At the r²SCAN+rVV10 level, Rb6Zn2O5 in C2/m shows an average volume per atom of 22 Å³/atom.